Computed values

Compound; System; Theory; Result
Si-Ti co-doped m-ZrO2 (P21/c), 3.12 cat% Si and 3.12 cat% Ti; relaxed lattice parameters and positions (zero stress), one Zr30SiTiO64 SQS, no configurational averaging; r2SCAN+rVV10; "effective coordination number of Si 4.0; average bond length of Si 1.667 Å; effective coordination number of Zr 6.6; average bond length of Zr 2.136 Å; effective coordination number of Ti 5.0; average bond length of Ti 1.965 Å"
P42/nmc tetragonal ZrO2 containing 3.12% silicon and 3.12% tin on the metal sites; relaxed lattice parameters and positions (zero stress), one Zr30SiSnO64 SQS, no configurational averaging; r2SCAN+rVV10; "effective coordination number of Si 4.0; average bond length of Si 1.675 Å; effective coordination number of Zr 6.5; average bond length of Zr 2.145 Å; effective coordination number of Sn 5.7; average bond length of Sn 2.068 Å"